First-principles data

| formula | symmetry | system | theory | remark | magnetic moment [μ_B/atom] | experiment |
|---|---|---|---|---|---|---|
| La4Mn3FeSi4 | I-42m | - | DFT (PBE) | - | 0.4 | - |
| Co4Ni3Cu | Pmmm, No. 47 | at 6 GPa | DFT (r2SCAN) | - | 1.2 | - |
| RuFeBr6 | - | sheet, -1.6% biaxial strain in its plane | DFT (PBE) | - | 0.6 | - |
| PdFe5 | P-6m2 | on the lattice of PdNi5 | LDA (VWN) | - | 2.1 | - |
| Sr2VAl3O8 | P2_1, No. 4 | - | PBE+U | - | 0.1 | - |
| CrHf4NbN6 | P-3m1 | - | DFT-LDA | - | 0.1 | - |
| TiVO4 | I-4m2, No. 119 | started as Pmn21 | vdW-DF-C09 | - | 0.1 | - |
| Pd2Co3 | I4/mmm, No. 139 | - | DFT (r2SCAN) | - | 1.3 | - |
| MoReS3Te | P3m1 | at 2 GPa | PBE+D3(BJ) | - | 0.1 | - |
| Cr3GeO8 | Pmmm | on the lattice of Cr3SiO8 | MS2 | - | 0.5 | - |
| V3MoO6 | R3, No. 146 | - | r2SCAN+rVV10 | doubtful | 0.3 | - |
| Fe2Co3Ni3 | P-4m2, No. 115 | +1% biaxial strain in the (001) plane | DFT (r2SCAN) | - | 1.6 | - |
| Hg4Cr2As3I3 | Pm | spins ferromagnetic | DFT (PBE) | - | 0.7 | - |
| TiVS3Se | P3m1 | - | PBE+D3(BJ) | - | 0.1 | - |
| Fe5Co4Pd | P4/mmm, No. 123 | +2% biaxial strain in the (001) plane | vdW-DF-C09 | - | 2.1 | - |
| CdMnS2 | Cm, No. 8 | -2.4% uniaxial strain along [010] | DFT (PBE) | - | 0.0 | - |
| Co | Fm-3m | - | DFT (PBE) | - | 1.6 | saturation moment per atom = 1.7 μB (fcc, bulk phase value) |
| CaMnTe2 | C2/m, No. 12 | -2.25% uniaxial strain along [010] | HSE03 | - | 0.0 | - |
| V6GaSi | Pm-3, No. 200 | - | DFT (PBE) | - | 0.2 | - |
| C14 ZrMn2 | P63/mmc | - | DFT (PBE) | doubtful | 0.3 | - |
| EuCO3 | R3m, No. 160 | - | hybrid DFT (HSE06) | - | 1.4 | - |
| CuCo2Ni | Pmm2, No. 25 | - | vdW-DF-C09 | - | 0.9 | - |
| ScVBr6 | P-31m, No. 162 | -1% uniaxial strain along [1-100] | rVV10 | - | 0.2 | - |
| CuCo3 | Cmmm, No. 65 | on the lattice of IrCo3 | RPBE | - | 1.3 | - |
| CuFeOS | P3m1, No. 156 | - | DFT (PBE) | not the ground state | 1.1 | - |
| GdGaAl2O6 | Cm, No. 8 | - | DFT (r2SCAN) | - | 0.7 | - |
| SrRuO3 | I4/mcm, No. 140 | +0.75% biaxial strain in the (001) plane | DFT (PBEsol) | - | 0.3 | unstrained SrRuO3 (orthorhombic): saturation moment per atom = 0.28 μB (low temperature) |
| TiCrC2 | P4/mmm, No. 123 | - | SCAN | not the ground state | 0.4 | - |
| V6Co6C | Fd-3m, No. 227 | - | DFT (PBE) | - | 0.0 | - |
| MnFeNi2 | Pmmm, No. 47 | -0.75% biaxial strain in the (010) plane | DFT (PBEsol) | - | 0.0 | - |
| La2CoPtSi2 | Pmmn, No. 59 | - | DFT (PBE) | - | 0.0 | - |
| Rb3Mn2CoF9 | P63/mmc | - | PBE+U | - | 0.0 | - |